Q: What does r2SCAN+U give for Nd2NiMnO6 (P21/c)?
A: The CBM effective mass is 1.60 m0.

Task: estimate the r2SCAN meta-GGA result for LiCrZrS₄ (Imma).
Answer: CBM effective mass 0.65 m0

Q: What does r2SCAN+U+rVV10 give for Tl₂MnSnI₆ (R3)?
A: The CBM effective mass is 0.67 m0.

Q: What does HSE06 hybrid DFT give for SrMo6S8 (R-3)?
A: The CBM effective mass is 0.93 m0.

Task: estimate the r2SCAN meta-GGA result for Bi(IO3)3 (P21/c).
Answer: CBM effective mass 0.79 m0

Task: estimate the r2SCAN meta-GGA result for Hg3SnS2F6 (P-3m1).
Answer: CBM effective mass 0.69 m0

Q: What does r2SCAN meta-GGA give for LiCaOCl (P63mc)?
A: The CBM effective mass is 0.48 m0.

Q: What does r2SCAN+rVV10 give for C₂₄H₁₈Cl₂N₄O₂ (P-1)?
A: The CBM effective mass is 2.20 m0.

Q: What does r2SCAN+rVV10 give for NaBaAsS3 (P21/c)?
A: The CBM effective mass is 0.63 m0.

Q: What does r2SCAN meta-GGA give for Na2ScTiS4 (P2/m)?
A: The CBM effective mass is 1.10 m0.

Task: estimate the r2SCAN meta-GGA result for Rb3PuV2O8 (P-3m1).
Answer: CBM effective mass 3.80 m0

Task: estimate the r2SCAN+rVV10 result for C₁₀H₁₈O₆ (P2₁/c).
Answer: CBM effective mass 1.00 m0

Task: estimate the r2SCAN meta-GGA result for ordered Cs₀.₅Rb₀.₅NO₃ (C2/c).
Answer: CBM effective mass 2.30 m0

Task: estimate the r2SCAN+U+rVV10 result for KCrVBr₆ (P-31c).
Answer: CBM effective mass 14.00 m0

Task: estimate the r2SCAN meta-GGA result for PaUO5 (C2/c).
Answer: CBM effective mass 1.80 m0

Q: What does r2SCAN+rVV10 give for C13H10O5 (P-1)?
A: The CBM effective mass is 19.00 m0.